Simulation summary

formula  symmetry  theory  result
VMnIr2  P4/mmm, #123  r2SCAN  density of states at the Fermi level with spin-orbit coupling 0.83 per eV per atom; cohesive energy Ec including the spin-orbit interaction 5.66 eV atom⁻¹
LaMg2Au2Ge2  R-3m, #166  r2SCAN  density of states at the Fermi level with spin-orbit coupling 0.22 per eV per atom
LaPd3Sb2  C2/m  r2SCAN  density of states at the Fermi level with spin-orbit coupling 0.39 per eV per atom
Zr3Pt2Ga4  C2/m, #12  r2SCAN  density of states at the Fermi level with spin-orbit coupling 0.35 per eV per atom
LaTa2Ir2  I4/mmm, #139  r2SCAN  density of states at the Fermi level with spin-orbit coupling 0.65 per eV per atom; cohesive energy Ec including the spin-orbit interaction 7.03 eV atom⁻¹
AcMg2In2  I4/mmm, #139  r2SCAN  density of states at the Fermi level with spin-orbit coupling 0.32 per eV per atom
La5SbTe5  C2/m, #12  r²SCAN+rVV10  density of states at the Fermi level with spin-orbit coupling 0.37 per eV per atom
Sn3As4  C2/m, #12  r²SCAN+rVV10  density of states at the Fermi level with spin-orbit coupling 0.31 per eV per atom
Ta3Ru5B2  P4/mbm  r2SCAN  density of states at the Fermi level with spin-orbit coupling 0.12 per eV per atom; cohesive energy Ec including the spin-orbit interaction 7.13 eV atom⁻¹
BaBi4O6Cl2  I4/mmm  r²SCAN+rVV10  density of states at the Fermi level with spin-orbit coupling 0.10 per eV per atom
La4MgPt  F-43m  r2SCAN  density of states at the Fermi level with spin-orbit coupling 0.97 per eV per atom; cohesive energy Ec including the spin-orbit interaction 4.23 eV atom⁻¹
LaYIr2Ge4  Immm  r2SCAN  density of states at the Fermi level with spin-orbit coupling 0.38 per eV per atom
BaBiSb  P21/m, #11  r²SCAN+rVV10  density of states at the Fermi level with spin-orbit coupling 0.12 per eV per atom
SrAu2  P6/mmm, #191  r2SCAN  density of states at the Fermi level with spin-orbit coupling 0.30 per eV per atom
ordered Hf0.5Zr1.5Se3  C2/m, #12  r2SCAN  density of states at the Fermi level with spin-orbit coupling 0.48 per eV per atom
IrCuIn4  P4/mmm, #123  r2SCAN  density of states at the Fermi level with spin-orbit coupling 0.47 per eV per atom
CaPd4CuSn2  R-3m  r2SCAN  density of states at the Fermi level with spin-orbit coupling 0.42 per eV per atom
Th2NiB10  Pbam, #55  r2SCAN  density of states at the Fermi level with spin-orbit coupling 0.27 per eV per atom
KCuMnTe3  P21/m, #11  r²SCAN+rVV10  density of states at the Fermi level with spin-orbit coupling 0.46 per eV per atom
Ra3Mn2IrO9  R-3m  r²SCAN+U  density of states at the Fermi level with spin-orbit coupling 0.08 per eV per atom
NiIr2O6  P321, #150  r²SCAN+U  density of states at the Fermi level with spin-orbit coupling 0.61 per eV per atom
La2Ta3Ge4  P21/c, #14  r2SCAN  density of states at the Fermi level with spin-orbit coupling 0.52 per eV per atom
TmPd2Sn  Fm-3m  r2SCAN  density of states at the Fermi level with spin-orbit coupling 0.42 per eV per atom
Rb3Bi2As  C2/c, #15  r²SCAN+rVV10  density of states at the Fermi level with spin-orbit coupling 0.37 per eV per atom
Ta3V8Sn  P3m1, #156  r2SCAN  density of states at the Fermi level with spin-orbit coupling 0.90 per eV per atom
CaIrZnSn  C2/m, #12  r2SCAN  density of states at the Fermi level with spin-orbit coupling 0.47 per eV per atom
Cu2MgSbSe4  I-42m, #121  r²SCAN+rVV10  density of states at the Fermi level with spin-orbit coupling 0.45 per eV per atom
YAuTe2  Imm2, #44  r²SCAN+rVV10  density of states at the Fermi level with spin-orbit coupling 0.17 per eV per atom
EuPu2H8  Immm  r2SCAN  density of states at the Fermi level with spin-orbit coupling 0.43 per eV per atom
Au4In2SnSb  Fmmm, #69  r2SCAN  density of states at the Fermi level with spin-orbit coupling 0.39 per eV per atom
La2Pt3Zn5  Ibam, #72  r2SCAN  density of states at the Fermi level with spin-orbit coupling 0.44 per eV per atom; cohesive energy Ec including the spin-orbit interaction 3.81 eV atom⁻¹
Nb6W5Mo  Immm, #71  r2SCAN  density of states at the Fermi level with spin-orbit coupling 0.57 per eV per atom